Computed values

crystal; case; functional; remark; result
substitutional silicon at the Hf site in the 180° polarization domain wall lying on (010) in Pca2_1 HfO2; with the tetragonal pattern reversed and the polar layers in register, which is locally Pbca, at -2% biaxial strain across the polar axis, charge 0, defect at (0, 0, 0) of the non-polar parent's cell, one defect per 52 Å² of wall; LDA on r²SCAN+rVV10 geometries; not checked against measurements; "binding energy between defect and domain wall, E_b > 0 for attraction 0.016 eV; abs(E_domain 1 − E_domain 2) of the defect 0.000 eV"
substitutional magnesium at the Hf site in the 180° polarization domain wall lying on (100) in Pca2_1 Hf0.5Zr0.5O2; with the tetragonal pattern reversed and the polar layers in register, cations ordered in planes that alternate along c, charge -2, defect at (0, 0, 0) of the non-polar parent's cell, one defect per 51 Å² of wall; HSE06 on r²SCAN+rVV10 geometries; "not checked against measurements; the wall slides freely from some places; uncorrected for its images' field, which can attract the wall"; binding energy between defect and domain wall, E_b > 0 for attraction 0.279 eV
substitutional Gd on the Hf site at the 90° head-to-tail (011) domain wall of orthorhombic Pca2_1 Hf0.5Zr0.5O2; a twin that exchanges b and c, by the operation (a,c,b), cations ordered in planes that alternate along a, charge -1, defect at (0, 0, 0) of the non-polar parent's cell, one defect per 75 Å² of wall; HSE06 on r²SCAN+rVV10 geometries; "not checked against measurements; the periodic cell distorts the wall's potential step; the wall slides freely from some places; a deeper place may be missing; uncorrected for its images' field, which can attract the wall"; binding energy between defect and domain wall, E_b > 0 for attraction 0.067 eV
N in place of O at the 180° domain wall on (010) in polar orthorhombic (Pca21) HfO2; with the tetragonal pattern kept and the polar layers in register, at -2% biaxial strain across the polar axis, charge -1, defect at (0.25, 0.75, 0.25) of the non-polar parent's cell, 3-fold O site, one defect per 52 Å² of wall; PBEsol on r²SCAN+rVV10 geometries; "not checked against measurements; the wall slides freely from some places; the wall is held partway through a step, so it depends on the defects' spacing; uncorrected for its images' field, which can attract the wall"; binding energy between defect and domain wall, E_b > 0 for attraction 0.392 eV